First-principles data

We ran r²SCAN on Al2GaCa8 in C2/m and found that its states at the Fermi level is 0.29 per eV per atom. When C9H13ClN2O2 in P-1 is calculated with r2SCAN+rVV10, the hole mass (along a) is 5.6 m_e. When Y2Ba3O5Cl2 in I4/mmm is calculated with r²SCAN, the field gradient Vzz (Y) is 12.2 ×10²¹ V/m², the field gradient's asymmetry (Y) is 0.00, the field gradient Vzz (Cl) is 1.08 ×10²¹ V/m², the field gradient's asymmetry (Cl) is 0.00, the quadrupole coupling size (Cl) is 2.13 MHz and the highest NQR line (Cl) is 1.06 MHz. We ran r2SCAN+rVV10 on YbO2F2 in C2/m and found that its energy above hull is 175 meV/atom, its cohesive energy is 4.64 eV/atom, its density is 6.55 g/cm³ and its formation energy with spin-orbit coupling is -2.712 eV/atom. We ran r2SCAN+rVV10 shifted to the HSE06 gap on stannous fluoride in C2/m and found that its refractive index at 589 nm (at 23° from a) is 1.85, its refractive index at 589 nm (along b) is 1.90 and its refractive index at 589 nm (at 59° from c) is 2.04. We ran r²SCAN on CuPt4Ni4 in I4/mmm and found that its quadrupole coupling size (Cu) is 8.45 MHz and its highest NQR line (Cu) is 4.22 MHz. We ran r²SCAN on GaZn2CuSr in Imm2 and found that its colour CIELAB (L*) is 89, its colour CIELAB (a*) is -4, its colour CIELAB (b*) is 4 and its colour CIELAB (C*) is 6. We ran r²SCAN on AgKHF6 in P1 and found that its electron density of states mass is 21 m_e, its effective density of conduction states at 300 K is 2.4e+21 per cm³, its distance to the next conduction band of its spin is 0.72 eV, its hole density of states mass is 21 m_e, its effective density of valence states at 300 K is 2.5e+21 per cm³ and its distance to the next valence band of its spin is 0.13 eV.